Computed values

Q: What does DFT (r2SCAN) give for a free-standing 1.17 nm thick (10-10) film of Ru (space group P63/mmc) (10 atomic layers, both faces Ru-terminated and cut 0.78 Å above the next layer, with 8.7 Cl atoms/nm² adsorbed in an ordered layer on the top face) (remark: magnetic here, unlike the bulk, perhaps spuriously)?
A: The relaxed interlayer distance between layers 1 and 2 from the top is 0.876 Å, the relaxed interlayer distance between layers 2 and 3 from the top is 1.492 Å and the relaxed interlayer distance between layers 3 and 4 from the top is 0.764 Å.

Task: estimate the BEEF-vdW on rev-vdW-DF2 geometries result for an ordered monolayer of the phosphonic acid C6H7O3P (R-PO(OH)2 → RPO3H* + H*, R = phenyl, H* on a surface anion) on bare RuO2(110) (5.1 molecules per nm², 2 per cell) (remark: not checked against measurements; r2SCAN+rVV10's magnetism here may be an artefact; not every molecule is bonded to the surface; protons moved, so the layer isn't quite the equation's product; without spin, though the layer may be magnetic).
Answer: average reaction energy per adsorbate (uncoated surface and gas as reference, negative = favourable) -1.71 eV

Q: What does ωB97M-V/C-PCM//B3LYP-D4 give for the aqueous cleavage of the Zr-O bond of Zr(OH)3-OSi(OH)3 (a cluster model of a silicate of Zr) by H3PO4 (3 further explicit waters, etchant at 1 mol/L, a path on which the metal first binds the new group) (remark: this method missed its lab check; includes the metal's uptake of water; the metal may hold too few waters; forms with a further bridge, which can be much lower, were left out)?
A: The ΔG‡ for Zr-O bond cleavage via TS3 measured from the separated reactants at 25 °C is -41.5 kJ/mol and the relative free energy of the product complex (PC) at 25 °C, with the sum of the isolated reactants set to zero is -86.4 kJ/mol.

Task: estimate the harmonic transition-state theory on r²SCAN+rVV10//rev-vdW-DF2 result for the elementary step Al(CH3)2* → Al(CH3)* + CH3* over Al/Cu-terminated η2-CuAl(001) with lattice axes ordered b < c < a (remark: the same calculation in rev-vdW-DF2 missed its lab check on barriers).
Answer: base-10 logarithm of the forward reaction rate constant in s⁻¹ at 200 °C 8.4, base-10 logarithm of the forward reaction rate constant in s⁻¹ at 300 °C 9.3, base-10 logarithm of the forward reaction rate constant in s⁻¹ at 400 °C 9.9 and log10 of the site-normalized backward rate constant in s⁻¹ at unit coverages, 300 °C 8.7